Calculated properties

Task: estimate the r2SCAN molecular dynamics result for one impact of a neutral 25 eV Ar atom on surface-fluorinated monoclinic HfO$_{2}$($\bar{1}$11) (F areal density 18.3 nm⁻²) (incident at 30° from the normal, on a line that passes 1.72 Å from F 1.0 Å above the top and 1.09 Å from Hf 0.5 Å below the top, slab at 0 K, depths below the host's highest atom, negative above it) (remark: one trajectory, not a mean).
Answer: instantaneous separation r between the projectile and its nearest neighbour at 34.3 fs 1.88 Å, instantaneous separation r between the projectile and its nearest neighbour at 40.3 fs 1.85 Å, instantaneous separation r between the projectile and its nearest neighbour at 63.5 fs 2.14 Å, instantaneous separation r between the projectile and its nearest neighbour at 95.8 fs 2.79 Å, instantaneous separation r between the projectile and its nearest neighbour at 149.5 fs 3.20 Å and instantaneous separation r between the projectile and its nearest neighbour at 185.5 fs 3.54 Å

Q: What does transition-state theory with Eckart tunneling on PBE0-D3(BJ)//ωB97X-D3(BJ) give for the gas-phase ligand-exchange reaction RuCl4 + SiH2Cl2 → RuHCl3 + SiHCl3 (remark: not checked against measurements; a ground state's spin is unsure)?
A: The log10 of the high-pressure-limit rate constant (cm³ molecule⁻¹ s⁻¹) at 100 °C is -22.6, the log10 of the high-pressure-limit rate constant (cm³ molecule⁻¹ s⁻¹) at 200 °C is -21.0, the log10 of the high-pressure-limit rate constant (cm³ molecule⁻¹ s⁻¹) at 300 °C is -20.0 and the log10 of the high-pressure-limit rate constant (cm³ molecule⁻¹ s⁻¹) at 400 °C is -19.2.

Q: What does BEEF-vdW on rescaled rev-vdW-DF2 geometries give for In substituting for one Si atom at a depth of 5.0 Å in Ni/Si-terminated NiSi(010) (unit cell with b < a < c) (remark: the same calculation in rev-vdW-DF2 missed its lab check on pure metals)?
A: The formation energy of substitutional In at the Si site relative to InH$_{3}$(g) − 3/2 H$_{2}$(g) and Si(s) is -0.54 eV.

Task: estimate the HSE06 ΔSCF on r2SCAN+rVV10 geometries result for an O atom (in C6H14O3V; bonded to V) of the adsorbed product of the step N-H* + VO(OiPr)3 → N-VO(OiPr)2* + iPrOH on β-Si3N4(0001) with 6.0 NH2 and 6.0 NH per nm² (coverage 0.67 per nm²) (remark: not checked against measurements; the product may have lower forms; less sure, as electrons probably drifted into a level that the hole pulls down).
Answer: core-level O 1s binding-energy shift (relative to O bonded to V in gaseous VO(OiPr)3) -1.58 eV

Q: What does HSE06 on r2SCAN geometries give for an O atom (bonded to 3 In at 2.03 to 2.08 Å) in a-In-Ga-O (cation ratio In:Ga = 3:1) (pristine, quenched model 8) (remark: such values missed their lab check; a learned potential made the glass)?
A: The NQCC C_Q for ¹⁷O is 6.65 MHz.

Q: What does optB88-vdW//rev-vdW-DF2 give for RhCl(CO)$_{2}$* + Al* → Rh(CO)$_{2}$* + AlCl* over Rh(111) at an Al precoverage of 11.9 per nm² (1.01 nm² surface supercell) (remark: the same calculation in rev-vdW-DF2 missed its lab check on clean surfaces' barriers; a bond is so stretched that an adsorbate may be little more than its pieces; an adsorbed state may be short-lived; it may split as it lands; the surface itself rearranges; the layer rearranges into a higher form than its reference, and a lower one may exist; the search may have missed a lower arrangement of the layer; the barrier may be too low, as DFT didn't follow the whole path; no saddle, as the path falls straight to the products)?
A: The peak energy of the proposed reaction pathway with respect to the separately adsorbed reactants is 0.16 eV.

Q: What does HSE give for a pair made of Ga-site In and Ga-site Cd ($\mathrm{In_{Ga}}$–$\mathrm{Cd_{Ga}}$) in GaN (charge +1, spin 1, about C1 symmetry, nucleus: Ga with 4 N at 1.94 Å, 3.9 Å from the atom with the most spin) (remark: the isotropic part lacks core polarization)?
A: The A$_{iso}$(⁶⁹Ga) is -47.4 MHz and the b(⁶⁹Ga) (axial hf term, A∥ = a + 2b) is 1.24 MHz.

Q: What does harmonic transition-state theory on RPBE//rev-vdW-DF2 give for the reaction Ru(CH2CHCHCH2)(PhEt)* + O* → Ru(CH2CHCHCH2)* + cyclo[C(CH2CH3)(O)CHCHCHCHCH]* on Ru(0001) (PhEt: ethylbenzene) (remark: a bond is so stretched that an adsorbate may be little more than its pieces; the saddle is only one stage's, and another may be higher; a lower path, on which other bonds change too, may exist; the barrier may be far too high, as the path may not begin at the reactant's lowest pose; the path may not begin at the reactant's pose; DFT didn't follow the whole path)?
A: The log10 of the forward rate constant in s⁻¹ at 200 °C, per site at unit coverages is -8.9, the log10 of the forward rate constant in s⁻¹ at 300 °C, per site at unit coverages is -5.2 and the log10 of the forward rate constant in s⁻¹ at 400 °C, per site at unit coverages is -2.6.

Task: estimate the ωB97M-V//ωB97X-D3(BJ) result for the gas-phase dissociative ionization e⁻ + Ru(acac)2(cod) → Ru(acac)(cod) + acac⁺ (rearranged) + 2 e⁻ (acac: acetylacetonato, cod: 1,5-cyclooctadiene) (remark: not checked against measurements).
Answer: thermochemical reaction threshold ΔE(0 K) 11.28 eV

Task: estimate the GGA-PBEsol result for the band of the O-H stretch of OH bonded to Hf and Si (one mode per cell) at the reacting site after the step O-Hf(OMe)3* → O-HfH(OMe)2* + H2C=O (earlier: Hf(OMe)4 monomer binds at O-H and loses OMe as MeOH) on α-cristobalite SiO$_{2}$(101) with a single-silanol density of 4.9 nm⁻² (1.6 nm² supercell) (remark: not checked against measurements; another conformer than in r2SCAN+rVV10; the product may have lower forms; rough, from few k-points).
Answer: I$_{IR}$ per cell (in-plane, x + y) 180 km/mol

Task: estimate the PBEsol ΔSCF on HSE06 geometries result for an O atom (bonded to 1 H at 0.96 Å, 1 Si at 1.67 Å and 1 Hf at 2.43 Å; bonded to the added H; 1.0 Å into the amorphous SiO2 from the interface) at interstitial H (charge +1; 1.3 Å into the amorphous SiO2 from the interface) in a stack of HfO$_{2}$ (monoclinic, (001) orientation) on SiO$_{2}$ (amorphous) (remark: atoms' shifts narrowly missed their lab check; one small model of the interface; includes this model's interface dipole).
Answer: O 1s core-level shift (CLS) referenced to the mean binding energy within the m-HfO$_{2}$ in the absence of the defect 3.32 eV, O 1s core-level shift in the initial-state approximation, referenced to the average over interior sites of defect-free m-HfO$_{2}$ 1.68 eV and final-state (screening) contribution to the O 1s binding-energy shift with respect to the mean peak position inside the monoclinic HfO$_{2}$ without the defect 1.64 eV

Task: estimate the PBEsol at r2SCAN's lattice result for a pair made of Al-site Si and Al-site Mg ($\mathrm{Si_{Al}}$–$\mathrm{Mg_{Al}}$) in rhombohedral LaAlO$_{3}$ (charge 0, C1 symmetry, local vibrational mode: the only one, mostly of atoms other than the defect's Si) (remark: its lab check passed, but had no case like this; may lie within the host's longitudinal optical band).
Answer: harm. freq. 760 cm^-1